{"compound": "amorphous SiO2 with a surface concentration of 1.4 free –OH sites/nm²", "system": "etch step (*O)SiF3 + HCl(g) → *OH + SiClF3(g) (HCl breaking the last Si-O back bond; once the site has reacted with 2 HF), scission of the 1.59 Å bond at the Si with starting bonds Si-F 1.56, 1.57, 1.58 Å and Si-O 1.59 Å, in-plane cell area 1.45 nm²", "method": "RPBE//r2SCAN+rVV10", "remark": "not checked against measurements; one patch of a glass that a learned potential made; one site of one small amorphous model; the surface is metastable, as it has a lower form", "adsorption energy of the pre-reaction complex (negative if exothermic) [eV]": 0.11, "energy of reaction for infinitely separated reactants and products [eV]": 0.13, "E(adsorbed products) − E(separated reactants) [eV]": 0.42, "desorption energy E_des of the volatile product [eV]": -0.29}
{"compound": "Pca2_1 Hf0.5Zr0.5O2(001) ferroelectric capacitor with Si-terminated CoSi2(001) electrodes under short-circuit boundary conditions", "system": "8 cation planes thick, ordered alloy, fluorite-type CoSi2 strained to fit the film, abrupt single-domain model, polarization counted from cubic fluorite, with 1/2 O removed and 1/2 N added for each outermost cation at its top interface", "method": "LDA on r2SCAN+rVV10 geometries", "remark": "not checked against measurements; the electrode is strained by up to 5.1%", "ΦBn(P↑) − ΦBn(P↓), averaged over both interfaces [eV]": 0.26, "energy difference between polarization states (up minus down) [J/m2]": 0.15}
{"compound": "Cu(100) (clean surface)", "system": "ordered monolayer of the carboxylic acid C12H22O2 (R-COOH → RCOO* + ½ H2, R = undec-10-enyl), Γ = 3.94 molecules nm⁻², 1/cell", "method": "rev-vdW-DF2", "remark": "this kind of calculation missed its lab check", "adlayer thickness from the outermost atom of the uncoated surface to that of the adsorbates, disregarding hydrogen [Å]": 11.4}
{"compound": "zinc-blende GaAs", "space_group": "F-43m, no. 216", "system": "complex formed by antisite As on the Ga sublattice and Zn substituting for Ga, charge -1, atom: As with 4 As at 2.53 to 2.61 Å, part of the defect", "method": "r2SCAN ΔSCF", "remark": "such values missed their lab check; one k-point can split like atoms by about 0.3 eV; less sure, as charge may have moved towards the hole", "As 3d core-electron binding energy shift (ΔCEBE) relative to the pristine lattice [eV]": 0.50, "final-state term of the As 3d CLS (referenced to the defect-free bulk) [eV]": -0.14}
{"compound": "sphalerite-type CdTe", "system": "Cl substituting for Te, charge +1, atom: Cd with 3 Te at 2.80 Å and 1 Cl at 2.95 Å, 3.0 Å from the defect", "method": "HSE06 ΔSCF on r2SCAN geometries", "remark": "such values missed their lab check, which had only other elements", "Cd 3d core-electron binding energy shift (ΔCEBE) relative to the pristine lattice [eV]": 0.61}
{"compound": "non-crystalline In–Ga–Zn oxide with [In]:[Ga]:[Zn] = 3:1:2", "system": "H atom (neighbours Zn at 1.63 Å (which has 3 O), Zn at 1.89 Å (4 O), In at 2.13 Å (5 O); nearest O at 2.37 and 2.84 Å) at an O vacancy holding one H (charge -1; as H on metal; the missing O was bonded to 1 In and 2 Zn; nearest metals Zn at 1.8 Å, Zn at 2.0 Å, In at 2.1 Å, In at 3.3 Å and Ga at 3.4 Å)", "method": "LAK on r2SCAN geometries", "remark": "such values missed their lab check, which had only other elements; a learned potential made the glass; it may ionize in a larger cell; metals trap two of the electrons, and in HSE06 such forms are almost never as stable as charge +1", "²H QCC (C_Q) [MHz]": 0.050, "electric-field-gradient (EFG) asymmetry η": 0.76}
{"compound": "cubic Ir", "space_group": "Fm-3m, no. 225", "system": "cleavage fracture on a (111) plane decorated with W_Ir substitutional defects, 3.91 W atoms/nm² (1 per 4 primitive surface cells), charge-neutral supercell, cleaved between atomic layers 2.22 Å apart", "method": "RPBE on rescaled r2SCAN geometries", "remark": "the same calculation in r2SCAN missed its lab check", "segregation energy per W atom from the bulk to the relaxed fracture surface (negative for an embrittler) [eV]": 0.49, "relaxed (W_sep − W_sep,pure)/W_sep,pure [%]": 7.2}
{"compound": "wurtzite AlN", "system": "complex formed by S substituting for N and an Al vacancy defect, q = -1, S = 1/2, approximately C1 symmetry", "method": "HSE06 hybrid DFT", "sum of Al atomic spin populations [electrons]": 0.02, "sum of N atomic spin populations [electrons]": 0.94, "sum of S atomic spin populations [electrons]": 0.04}
{"compound": "monoclinic HfO2", "system": "vanadium substituting for Hf, charge 0, spin 1/2, about C1 symmetry, nucleus: V with 7 O at 1.84 to 2.34 Å, part of the defect and with the most spin", "method": "DD-PBE0 on HSE06 geometries", "atomic spin population (Voronoi partitioning) [electrons]": 1.016}
{"compound": "bare β-Si3N4(0001)", "system": "N atom (bonded to 2 H and N) of intact adsorbed N2H4, coverage 0.67 per nm²", "method": "r2SCAN+rVV10", "remark": "the surface is metastable, as it has a lower form", "nitrogen–hydrogen bond length [Å]": 1.02, "N–N bond length [Å]": 1.46, "z coordinate relative to the highest non-hydrogen atom of the slab without adsorbate [Å]": 2.4}
{"compound": "As on Ga's site with added H near the interface of Al2O3 on cation-terminated In0.5Ga0.5As(001)", "system": "3.1 Å into the In0.5Ga0.5As from interface 1, the upper cation-terminated (001) face of In0.5Ga0.5As against Al2O3", "method": "TASK", "remark": "one site in one model; a metastable level in HSE06; its depth differs with its charge; the same calculation in HSE06 missed its lab check", "E(0/-1) − EV, with EV of In0.5Ga0.5As [eV]": 0.73}
{"compound": "SrHfO3 (perovskite, 8 f.u.) with 1 Zn-for-Hf and 2 Ta-for-Hf substitutions", "system": "most stable of the configurations tested, unstressed P-1 structure", "method": "r2SCAN+rVV10", "remark": "not checked against measurements", "effective coordination number of Zn": 5.9, "largest Zn displacement magnitude u_max from ideal positions [Å]": 0.00, "average Ta bond length [Å]": 1.985, "shortest nearest-neighbour bond length at Ta sites [Å]": 1.945, "effective coordination number of Ta": 6, "largest Ta displacement magnitude u_max from ideal positions [Å]": 0.00}
{"compound": "diamond cubic Si", "space_group": "Fd-3m", "system": "Ge on Si's site next to interstitial Cu, net spin 0 μB at charge +1 and 1 μB at charge 0", "method": "HSE06 hybrid DFT", "remark": "depends on the cell's size; such values missed their lab check", "emission FWHM at 0 K for electron capture in charge state +1 [eV]": 0.04, "full width at half maximum of the emission band at 0 K for hole capture at charge 0 [eV]": 0.04}
{"compound": "Ti(HCl)(NH2)CpCl2 adsorbed on N/Ti-terminated TiN(100)", "method": "rev-vdW-DF2", "remark": "some starts fell apart, so it may be short-lived", "minimum bond length from adsorbed-species titanium to surface nitrogen [Å]": 2.00, "minimum Ti-Ti bond length between adsorbate and surface [Å]": 2.97, "minimum bond length from adsorbed-species carbon to surface titanium [Å]": 2.58, "minimum bond length from adsorbed-species hydrogen to surface titanium [Å]": 1.99}
{"compound": "loss of one H atom from adsorbed HCOOH to the Ru(0001) surface, leaving HCOO* and H*, at a C2H5 precoverage of 4.9 per nm²", "system": "A = 1.02 nm²", "method": "RPBE//rev-vdW-DF2", "remark": "the layer has a lower arrangement that the search missed; the search may have missed a lower arrangement of the layer; any barrier to entering the layer is left out", "apparent activation barrier, referenced to the gas-phase reactant [eV]": 0.85}
{"compound": "amorphous Ga-Zn-O with Ga:Zn = 2:1", "system": "Ga atom (bonded to 4 O at 1.82 to 1.86 Å) (the higher in coupling of 2 such), pristine, quenched model 3", "method": "HSE06 on r2SCAN geometries", "remark": "such values missed their lab check; a learned potential made the glass", "NQCC C_Q for Ga-71 [MHz]": 11.3}
{"compound": "β-PbF2(111)", "system": "reaction Pb* + 2 F* + HNMe2(g) → Pb vacancy + PbF(NMe2)(g) + HF(g) at a top Pb atom (originally bonded to 7 F), 1.35 nm² cell", "method": "ωB97M-V//r2SCAN+rVV10", "remark": "r2SCAN+rVV10 missed its lab check on which materials etch; may include a rearrangement of the surface; the vacancy's form may be peculiar to r2SCAN+rVV10", "overall reaction energy per removed atom [eV]": 3.64}
{"compound": "antipolar orthorhombic (Pbca) HfO2 with La on 6.25% of the cation sites and compensating vacancies on 1.56% of the O sites", "system": "clamped to the polar phase's (001) plane at +3% biaxial strain, in its own lowest orientation, one quasi-random Hf30La2O63 cell", "method": "GGA-PBEsol", "remark": "not checked against measurements", "shortest axis of the pseudocubic unit cell [Å]": 4.908, "pseudocubic lattice parameter bpc, with apc ≤ bpc ≤ cpc [Å]": 5.195, "longest pseudocubic lattice parameter [Å]": 5.417}
{"compound": "free-standing (100) slab of nonpolar orthorhombic (Pbcn) ZrO2 with 6 cation layers", "system": "top and bottom surfaces each with 1 HF added per 29 Å², Miller indices of the 5.0 × 5.6 × 5.2 Å cell", "method": "r2SCAN+rVV10", "remark": "not checked against measurements; the Pbcn crystal isn't quite a minimum; the bare film is only metastable; sensitive to the arrangement of H", "ΔIP vs. bare film (bulk VBM reference, mean of both surfaces) [eV]": 0.57}
{"compound": "a parallel bilayer of MgBr2 on HfSe2 with its upper layer shifted 1/6 of the cell's long diagonal from AbC CaB stacking", "system": "sites lettered from the bottom, anions in capitals, strained to a common lattice, AbC AbC is at 1/3", "method": "r2SCAN+rVV10", "remark": "not checked against measurements", "stacking energy relative to AbC AbC [meV per unit cell]": 39.18, "interlayer gap Δz between the interfacial atomic planes [Å]": 3.597, "electrostatic potential of the top vacuum region relative to the bottom one [mV]": 94.7}
{"compound": "bare CuO(111)", "system": "reaction Cu* + 2 HCl(g) + TMEDA(g) → Cu vacancy holding 2 H + CuCl2(TMEDA)(g) (TMEDA = tetramethylethylenediamine) at a top Cu atom (originally bonded to 3 O), 1.39 nm² cell", "method": "HSE06-D3(BJ)//r2SCAN+rVV10", "remark": "not checked against measurements; another spin state is close in energy; r2SCAN+rVV10 distorts this crystal's cell", "overall reaction energy per removed atom [eV]": -2.23}
{"compound": "H-passivated diamond(111) surface, with every outermost C atom capped by one H", "system": "ordered monolayer of the alkene C20H40 (C-H* + R-CH=CH2 → C-CH2CH2R*, R = octadecyl), Γ = 4.56 molecules nm⁻², 1/cell", "method": "BEEF-vdW on rev-vdW-DF2 geometries", "remark": "this kind of calculation missed its lab check; such changes were mostly too negative", "change in work function after coating, taken as the vacuum-level step with band bending neglected [eV]": -0.42}
{"compound": "interstitial H near the interface of SiO2 on Si(111)", "system": "0.1 Å into the amorphous SiO2 from interface 1, bonded to 2 Si at charge +1, bonded to 1 Si at charge -1, Fermi level at the VBM of Si, against H2 molecules", "method": "HISS", "remark": "one site in one model; its rebonding leaves an atom further out short of a bond; not checked against measurements", "E_form(q = -1) [eV]": 1.84}
{"compound": "H2O on Rh(211) with 7.5 preadsorbed O atoms per nm²", "system": "A = 1.07 nm²", "method": "r2SCAN+rVV10//rev-vdW-DF2", "remark": "the same calculation in rev-vdW-DF2 missed its lab check on clean surfaces; the slab's lower magnetic state isn't used", "surface binding energy of the adsorbate, Eb (negative if bound) [eV]": -0.69, "ΔΔE_ads vs. clean surface (positive = weaker binding) [eV]": 0.11}